First-principles data

An O atom (bonded to 2 In, 1 Ga and 1 Zn at 1.92 to 2.30 Å) in amorphous mixed oxide of indium, gallium and zinc in the atomic proportions 4:2:3 (quenched, defect-free, sample ID 2) was studied in LAK on r2SCAN geometries (remark: such values missed their lab check; a learned potential made the glass), where its quadrupole coupling C_Q of ¹⁷O equals -2.53 MHz.
Within LAK, La3Pd4Si4 [Immm, orthorhombic] (r²SCAN geometry, a < b < c setting) is found to have a mean Fermi velocity of 4.47 ×10⁵ m/s.
Be on C's site in 3C-SiC [F-43m] was studied in r2SCAN with HSE06 band edges (remark: an unsure finite-size correction; a charge may not be stable), where its transition level above valence band (+4/+3) equals 0.79 eV, its transition level below conduction band (+4/+3) equals 1.44 eV, its transition level above valence band (+3/+2) equals 1.00 eV and its transition level below conduction band (+3/+2) equals 1.23 eV.
The band of the Si-As stretch of AsH2 bonded to Si (mixed with the motion of the slab's own bonds; one mode per cell) at the reacting site after the step AsH3(g) → AsH2* + H* (at the two atoms of one dimer (bare Si and bare Ge)) on clean (2 × 1) Si(001) surface (simulation cell of 2.4 nm²) was studied in DFT-PBEsol (remark: the product may have lower forms; less sure, as it couples to atoms that were held), where its harmonic wavenumber equals 393 cm-1.
a parallel bilayer of SnS2 on GaS in AbbA AbC stacking (sites lettered from the bottom, anions in capitals, strained to a common lattice) was studied in rev-vdW-DF2 (remark: not checked against measurements; sensitive to the choice of valence shells), where its energy relative to AbbA BcA stacking equals 67.26 meV per unit cell and its interlayer spacing between the facing atomic planes equals 3.691 Å.
Within rev-vdW-DF2//r2SCAN+rVV10, the reaction Mo(PhEt)2 → C16H19Mo* + H* (by C-H scission; Mo(PhEt)2 = bis(ethylbenzene)molybdenum) at a full inhibitor layer of trimethoxy(propyl)silane (bound by Si(nPr)(OMe)3 → SiC5H13O2* + CH2O* + ½ H2; 2.0 per nm²), less one molecule per cell, on clean W(110) (supercell area of 1.48 nm²) (remark: not checked against measurements; the reference layer relaxed to a lower form) is found to have a reaction energy (from the separated reactants to the adsorbed products) of -1.79 eV.
Within r2SCAN on r2SCAN+rVV10 geometries, a free-standing (111) slab of polar orthorhombic (Pca21) Hf0.5Zr0.5O2 with 2 cation layers (unpassivated surfaces, lateral cell optimized, polar direction c, Hf and Zr ordered in alternate layers, areas and face polarities refer to the film as cut) (remark: not checked against measurements) is found to have an energy of the crystal that it was cut from relative to the bulk monoclinic (P21/c) phase of 54.6 meV per cation.
Within HSE06 on r2SCAN geometries, an H atom (neighbours Ga at 1.70 Å (which has 4 O), Zn at 1.87 Å (4 O); nearest O at 2.30 and 2.39 Å) at interstitial H (charge -1; as H on metal; nearest metals Ga at 1.7 Å, Zn at 1.9 Å, Ga at 2.4 Å, Ga at 2.6 Å and Ga at 3.2 Å) in amorphous InGaZnO4 generated with a cooling rate of 3 K/ps (remark: such values missed their lab check, which had only other elements; a learned potential made the glass; usually not the lowest form at this charge) is found to have a quadrupole coupling C_Q of ²H of 0.041 MHz and a field-gradient asymmetry η of 0.69.
Within DFT (r2SCAN), MgAg2In [Fm-3m] (r2SCAN structure) (remark: the lattice has imaginary phonons at 295 K in one or more functionals) is found to have a ballistic conductance per area (across the (001) plane) of 0.618 ×10¹⁵ S/m², a ballistic conductance per area (across the (110) plane) of 0.610 ×10¹⁵ S/m² and a ballistic conductance per area (across the (111) plane) of 0.635 ×10¹⁵ S/m².
Within PBEsol on r2SCAN geometries, slip by 1/2[1-10] on the (111) plane in gold [Fm-3m, cubic] (remark: not checked against measurements) is found to have a unstable stacking fault energy (also relaxed sideways) of 90.7 mJ/m².
The ligand transfer Cl* + Zn(C2H5)2 → C2H5* + ZnCl(C2H5), which hands C2H5 to a top Ni atom (originally bonded to 5 Cl) on NiCl2(10-14) facet (cell area 1.44 nm²) was studied in rev-vdW-DF2//r2SCAN+rVV10 (remark: not checked against measurements; its electronic state is in doubt), where its reaction energy (from the separated reactants to the separated products) equals -0.28 eV, its reaction energy (from the separated reactants to the adsorbed products, before desorption) equals -1.07 eV and its desorption energy of the gaseous product equals 0.79 eV.
Within rev-vdW-DF2, the reaction Ru(Me-amd)2(CO)2* + O* → Ru(CH3NC(CH3)NCH2)(Me-amd)(CO)2* + OH* on Ru(10-11) (Me-amd: N,N'-dimethylacetamidinate) (remark: this method missed its lab check; a lower path, on which other bonds change too, may exist) is found to have an activation barrier from the separately adsorbed reactants of 1.42 eV.
the aqueous cleavage of the Ge-H bond of GeH2(SiH3)-H (a cluster model of SiGe) by F⁻ (3 further explicit waters, etchant at 1 mol/L, direct path with no adduct) was studied in ωB97M-V/SMD//B3LYP-D4 (remark: this method missed its lab check), where its Gibbs energy of the reactant complex relative to the separated reactants (25 °C) equals 34.0 kJ/mol, its Gibbs energy of the transition state relative to the separated reactants (Ge-F forms, Ge-H breaks and H transfer, 25 °C) equals 178.4 kJ/mol and its Gibbs energy of the product complex relative to the separated reactants (25 °C) equals 49.9 kJ/mol.
the gas-phase abstraction Ru(C2H5)Cp(CO)2 + OH → Ru(CH3CH)Cp(CO)2 + H2O was studied in collision theory for hard spheres 5 Å across (remark: not checked against measurements; no saddle was found, and the real rate may be far lower), where its log10 of an upper bound on the rate constant in cm³ molecule⁻¹ s⁻¹ (100 °C, high-pressure limit) equals -9.3, its log10 of an upper bound on the rate constant in cm³ molecule⁻¹ s⁻¹ (200 °C, high-pressure limit) equals -9.2, its log10 of an upper bound on the rate constant in cm³ molecule⁻¹ s⁻¹ (300 °C, high-pressure limit) equals -9.2 and its log10 of an upper bound on the rate constant in cm³ molecule⁻¹ s⁻¹ (400 °C, high-pressure limit) equals -9.1.
Within harmonic transition-state theory on optB88-vdW//rev-vdW-DF2, the reaction Hacac* → acac* + H* on Si-terminated IrSi(011) (axes b < a < c) (Hacac: acetylacetone (enol), acac: acetylacetonate) (remark: the same calculation in rev-vdW-DF2 missed its lab check on barriers) is found to have a log10 of the forward rate constant in s⁻¹ (200 °C) of 10.0, a log10 of the forward rate constant in s⁻¹ (300 °C) of 10.5, a log10 of the forward rate constant in s⁻¹ (400 °C) of 10.9, a log10 of the backward rate constant in s⁻¹ (300 °C, per site at unit coverages) of 7.1 and a log10 of the reaction probability per collision from the gas (300 °C) of 0.0.
Within r2SCAN+rVV10, the etch step *HfF5 + *O + HF(g) + H2O(g) → *HfF5-F + *O-H + H2O(g) (HF splitting its H-F bond over HfF5 and O, with H2O as the proton's relay) on a-HfO2 with 6.7 F/nm² (at a site where one Hf atom starts bonded to F at 1.89, F at 2.06, F at 2.09, F at 2.15, F at 2.16, O at 1.96 Å, 1.19 nm² cell) (remark: not checked against measurements; a barrierless path may exist; a better way to the gas may need less; a higher saddle may lie on the way; a lower path may exist; one patch of a glass that a learned potential made; one site of one small amorphous model; the saddle may be that of another motion; the surface is metastable, as it has a lower form) is found to have an overall barrier (largest rise from any state to a later one, desorption included) of 1.46 eV.
The reaction Hf-N + H2O → Hf-OH + H-N of one molecule with one Hf-N bond in Hf2Si2O5N2 in non-crystalline form (at one 2.08 Å bond picked for a low transition state and for a low product, with the attacked Hf bonded to 3 N and 2 O, and the leaving N to 1 Si and 2 Hf at angles of 97° and 117° to the bond, in the product) was studied in r2SCAN+rVV10 (remark: a learned potential made the glass; other bonds change too; the attacked bond doesn't fully break), where its Bader charge of the attacked Hf equals 2.51 e, its Bader charge of the leaving N equals -1.86 e, its Bader charge of the molecule's O equals -1.33 e and its Bader charge of the transferred H equals 0.46 e.
the reaction 3 Ni(CH2CHCH2)2(g) + H2(g) + SiH4(g) → Ni3Si(s) + 6 CH3CHCH2(g) was studied in RPBE//rev-vdW-DF2 (remark: this method missed its lab check, putting depositions too far uphill), where its electronic reaction energy equals -6.77 eV, its reaction free energy with each gas at 1 bar (200 °C) equals -7.51 eV, its reaction free energy with each gas at 1 bar (300 °C) equals -7.77 eV and its reaction free energy with each gas at 1 bar (400 °C) equals -8.01 eV.
gaseous Co(SiCl3)(CO)2 (name: dicarbonyl(trichlorosilyl)cobalt) was studied in B2GP-PLYP-D3(BJ)//ωB97X-D3(BJ) (remark: not checked against measurements; a ground state's spin is unsure; an electronic state is unsure), where its vertical electron affinity equals 1.18 eV.
Within ωB97M-V//ωB97X-D3(BJ), the gas-phase reaction AsOCl2⁻ → AsCl2 + O⁻ (remark: not checked against measurements) is found to have a dissociation energy at 0 K of 5.97 eV.
the gas-phase dissociative electron attachment e⁻ + P(NH2)2 → P(NH2)⁻ + NH2 was studied in r2SCAN-D4//ωB97X-D3(BJ) (remark: not checked against measurements), where its thermochemical threshold energy at 0 K equals 2.66 eV.
Within HSE06 ΔSCF on r2SCAN geometries, the nearest metal to an H on metal at an O vacancy holding two H (charge 0) in amorphous In-Ga mixed oxide with a molar In-to-Ga ratio of 3:1 (remark: not checked against measurements; a learned potential made the glass) is found to have a core-level Ga 2p binding-energy shift (relative to its element's mean in the defect-free film, mean over 6 sites where that is Ga) of -0.17 eV, a core-level Ga 2p binding-energy shift (relative to its element's mean in the defect-free film, lowest of 6 sites where that is Ga) of -0.78 eV, a core-level Ga 2p binding-energy shift (relative to its element's mean in the defect-free film, highest of 6 sites where that is Ga) of 0.15 eV and a scatter (1σ) of the core-level Ga 2p binding-energy shift (over 6 sites where that is Ga) of 0.33 eV.
Within rev-vdW-DF2//r2SCAN+rVV10, the reaction GeH3* → GeH* + H2(g) (elimination from an adsorbed fragment; the group's H leaves with one of its own H atoms) at two bonded surface atoms (Ge-GeH3 and Ge-H) on otherwise H-terminated Si(110) (surface supercell of 1.25 nm²) (remark: not checked against measurements; a higher saddle may lie on the way; the saddle covers only part of the step; the surface rearranged as it relaxed) is found to have an activation barrier of 1.56 eV and a reverse barrier (from the adsorbed products) of 0.37 eV.
Within transition-state theory on r2SCAN+rVV10 (no better than guessing on published processes), the initial uptake of tetrakis(dimethylamido)molybdenum after the inhibitor (dimethylamino)trimethylsilane (100 Pa; a layer with a one-molecule gap in each cell wherever it stays) on clean Mo(110) vs. amorphous SiO2 with 4.1 OH/nm² (at 10 Pa precursor) (remark: this method missed its lab check on sticking probabilities; first steps on ideal surfaces, not a film's selectivity; one patch of a glass that a learned potential made; the slab has a lower form; this approach missed its lab check on selectivity; uptake on Mo(110) may be too high; uptake on SiO2 is rough) is found to have a log10 of the uptake rate on Mo(110) over that on SiO2 (150 °C) of 13.0 and a log10 of the uptake rate on Mo(110) over that on SiO2 (250 °C) of 12.2.
polar orthorhombic (Pca21) HfO2 with Ti on 3.12% of the cation sites (zero stress, one Hf31TiO64 SQS supercell, coherent switching, oxygen moving across the cation planes, Pbcm pathway) was studied in DFT-PBEsol (remark: the same calculation in r2SCAN+rVV10 missed its lab check; real films switch at far lower fields), where its intrinsic coercive field from the path's steepest slope (forward) equals 17.3 MV/cm and its intrinsic coercive field from the path's steepest slope (backward) equals 17.3 MV/cm.
Within RPBE//rev-vdW-DF2, SiCl3 adsorbed on (100)-oriented, Co/Si-terminated CoSi after prior adsorption of 7.7 O atoms per nm² (A = 1.17 nm²) (remark: the same calculation in rev-vdW-DF2 missed its lab check on clean surfaces; the surface itself rearranges; the layer rearranges into a lower form than its reference; the layer has a lower arrangement that the search missed) is found to have a formation energy (against HCl(g), SiH4(g) and H2(g)) of -2.75 eV and a change in adsorption energy from the clean surface (positive if weaker) of -0.08 eV.
a N3≡Si• dangling bond near the Si3N4/Al0.25Ga0.75N polar-face interfaces (1.0 Å into the amorphous Si3N4 from interface 2, the N face, (000-1), of Al0.25Ga0.75N against Si3N4, total charge 0, reaction: Si• + H2O → Si-OH + H) was studied in DFT (r2SCAN) (remark: one path at one site in one model; the released atom ends up bonded, not free; not checked against measurements), where its energy of the initial state relative to the neutral dangling bond alone and H2O in the gas equals -0.23 eV, its energy of the transition state relative to the neutral dangling bond alone and H2O in the gas equals 0.87 eV and its energy of the final state relative to the neutral dangling bond alone and H2O in the gas equals 0.07 eV.
Within harmonic transition-state theory on RPBE//rev-vdW-DF2, the reaction Hf(N(CH3)2)2(NH2)* → Hf(N(CH3)2)2* + NH2* on Hf/N-terminated HfN(100) (remark: the program warned about an electronic state) is found to have a log10 of the forward rate constant in s⁻¹ (200 °C) of 5.4, a log10 of the forward rate constant in s⁻¹ (300 °C) of 6.8, a log10 of the forward rate constant in s⁻¹ (400 °C) of 7.8 and a log10 of the backward rate constant in s⁻¹ (300 °C, per site at unit coverages) of 8.4.
A He interstitial in iridium [Fm-3m, cubic] (alternative low-energy site, He coordinated by 3 Ir, 1.62 Å from the nearest ideal Ir position) was studied in DFT (r2SCAN), where its shortest He-Ir distance equals 1.83 Å.
Interstitial H (charge 0; as H on metal; nearest metals Zn at 1.8 Å, Zn at 2.3 Å, Zn at 2.4 Å, Ga at 2.7 Å and Ga at 2.8 Å) in amorphous Ga-Zn mixed oxide with a molar Ga-to-Zn ratio of 1:2 was studied in HSE06 on r2SCAN geometries (remark: not checked against measurements; a learned potential made the glass; the structure isn't a minimum in HSE06; this form is never the stable one in HSE06), where its standard deviation of the whole ESR pattern from In, Ga and H hyperfine splittings equals 18.8 mT, its standard deviation of the whole ESR pattern from In, Ga and H hyperfine splittings (without the nucleus that adds most) equals 1.7 mT and its participation ratio of the spin (as a share of a cell of about 160 atoms) equals 0.027.
an isolated pair of neutral Cr and Au atoms (lowest electronic state found, relative to the separate atoms) was studied in scalar-relativistic r2SCAN (remark: not checked against measurements), where its interaction energy (0.7 Å apart) equals 736.4 eV, its interaction energy (0.8 Å apart) equals 425.0 eV, its interaction energy (0.9 Å apart) equals 254.9 eV, its interaction energy (1 Å apart) equals 157.2 eV, its interaction energy (1.1 Å apart) equals 98.77 eV and its interaction energy (1.2 Å apart) equals 63.22 eV.
oxygen vacancy in amorphous indium–gallium–zinc oxide (In:Ga:Zn atomic ratio 2:3:1) (S1 (174-atom structural model)) was studied in HSE06 + transition-state theory with r2SCAN prefactors (remark: a learned potential made the glass; not checked against measurements), where its log10 of the defect's diffusivity in cm²/s (at 100 °C, Fermi level at the conduction band minimum, with trapping at charge 0) equals -23.7, its log10 of the defect's diffusivity in cm²/s (at 200 °C, Fermi level at the conduction band minimum, with trapping at charge 0) equals -18.9, its log10 of the defect's diffusivity in cm²/s (at 300 °C, Fermi level at the conduction band minimum, with trapping at charge 0) equals -15.7 and its log10 of the defect's diffusivity in cm²/s (at 400 °C, Fermi level at the conduction band minimum, with trapping at charge 0) equals -13.6.